When Fe3IrSi4 (R3) is calculated with MN15-L, the near-Fermi-level density of states (DOS, window half-width ≈ 0.2 eV) is 0.527 states/eV per atom, the degree of spin polarisation around EF is -50.12 % and the largest atomic spin magnetic moment is 1.669 Bohr magnetons.

When carbon tetrafluoride phase II (at a pressure of 4 GPa) is calculated with DD-r²SCANH, the theoretical minimum vertical band gap is 17.51 eV.

We ran B1WC on CaPS3 (R-3) and found that its theoretical minimum vertical band gap is 3.932 eV.

When K2SnAs2 (Ibam) is calculated with PBEsol, the mean atomic volume is 33.3 Å3/atom.

We ran mBEEF on LiHg2InSe2S2 (P-4) (under biaxial strain of -1% in the (001) plane) and found that its directionally averaged hole effective mass (harmonic mean) is 0.377 m₀.

When CaCdMo2O8 (I-4) (fixed SrCaMo2O8 cell) is calculated with LDA, the effective mass of electrons is 0.99 m₀.

When Sr2PdH4 (I4/mmm) (fixed Ca2PdH4 cell) is calculated with PBEsol, the theoretical bandgap is 1.17 eV.

When hexagonal perovskite cesium magnesium chloride is calculated with r2SCAN, the mean atomic volume is 28.4 Å3/atom.

When ThSi2-type plutonium disilicide is calculated with v2-sregTM (remark: not the ground state), the net magnetic moment μ is 1.81 Bohr magnetons per atom.

We ran r2SCAN on Nb2Mn3Rh (P63/mmc) and found that its calculated density is 9.303 g/cm3, its mean distance to the closest neighbouring atom is 2.470 Å, its cell parameter a is 4.746 Å, its lattice constant c is 8.301 Å and its Rh-site bond length averaged over the 12 nearest neighbours is 2.669 Å.

We ran PBEsol+DMFT on ScCo2C (P6_222) and found that its largest lasting magnetic moment of any d shell in the paramagnetic regime is 0.205 Bohr magnetons, its max. instantaneous d moment is 1.425 Bohr magnetons and its mass enhancement factor is 1.396.

When Heusler UNi2In (+3.6% biaxial (001) strain at constant perpendicular cell length) is calculated with HSE06 (remark: doubtful: the cells may be in different spin or electronic states, so their differences needn't come from the stated change), the near-Fermi-level density of states (DOS, window half-width ≈ 0.2 eV) is 0.858 states/eV per atom, the mean Fermi speed is 2.917 10⁵ m/s, the strain energy Es is -6.503 meV atom⁻¹ and the direction-averaged in-plane stress σip (positive for tension) is 4.604 GPa.